DFT results

When Ba3FeF9 (Pnma) is calculated with r2SCAN+U, the valence band edge splitting ΔEv between spin channels is 0.06 eV and the width of the fully spin-polarized energy window above the CBM is 3.39 eV.

We ran r2SCAN+rVV10 on Sr2PdAuSb2 (P-6m2) and found that its ⟨q_Bader⟩(Sr) is 1.45 e, its ⟨q_Bader⟩(Pd) is -0.80 e, its ⟨q_Bader⟩(Au) is -0.91 e and its ⟨q_Bader⟩(Sb) is -0.59 e.

When Y5Ge4 (Cmce) is calculated with DFT (r2SCAN), the nearest-neighbour Ge–Ge distance is 2.78 angstrom and the distance between the nearest yttrium and germanium atoms is 2.97 angstrom.

When V4CrRh (Cmmm) is calculated with DFT (r2SCAN), the modulus of rigidity is 97.5 GPa, the tensile modulus is 244 GPa, the Poisson coefficient is 0.25, the theoretical density is 7.65 g cm⁻³, the K is 165 GPa and the AU is 0.20.

We ran DFT (r2SCAN) on Sr5PbO6 (C2/m) and found that its density-of-states mass of conduction electrons is 1.7 m0, its effective DOS Nc (T = 300 K) is 5.5e+19 cm^-3, its energy offset of the second conduction band from the first is 0.31 eV, its hole effective mass is 2.5 m0, its mh* (DOS) is 7.1 m0 and its Nv at 300 K is 4.7e+20 cm^-3.

When AgIn2AsTe2 (I-4m2) is calculated with r2SCAN+rVV10, the modulus of rigidity is 16.7 GPa, the tensile modulus is 45.0 GPa, the Poisson coefficient is 0.35, the theoretical density is 5.85 g cm⁻³, the K is 49.3 GPa and the AU is 0.68.

When K2Tl3NpO6 (C2/m) is calculated with r2SCAN shifted to the HSE06 gap, the real part of the refractive index at 589 nm with the electric field 5° off the a axis is 2.25, the refractive index n along [010] at λ = 589 nm is 2.29 and the refractive index at 589 nm nearly normal to the ab plane is 2.32.

When VCr2Ir5 (Immm) is calculated with DFT (r2SCAN), the bulk resistivity times mean free path along the axis where the product is largest is 9.93 ×10⁻¹⁶ Ω m² and the degree of spin polarization of the current is -17 %.

We ran r2SCAN+rVV10 on RbAuPSe2S (C2/m) and found that its density-of-states mass of conduction electrons is 0.74 m0, its effective DOS Nc (T = 300 K) is 1.6e+19 cm^-3, its energy offset of the second conduction band from the first is 0.47 eV, its hole effective mass is 0.89 m0, its mh* (DOS) is 1.7 m0 and its Nv at 300 K is 5.5e+19 cm^-3.

When K3AtBr2 (P-3m1) is calculated with r2SCAN+rVV10, the heat of formation is -1.81 eV atom⁻¹.

When C5H7N5O6 (P-1) is calculated with r2SCAN+rVV10, the energy above hull (E_hull) is 254 meV/atom, the E_coh is 4.68 eV atom⁻¹ and the theoretical density is 1.94 g cm⁻³.

When Cs6BrF5 (C2/m) is calculated with r2SCAN+rVV10, the energy above hull (E_hull) is 53 meV/atom, the E_coh is 3.60 eV atom⁻¹ and the theoretical density is 4.56 g cm⁻³.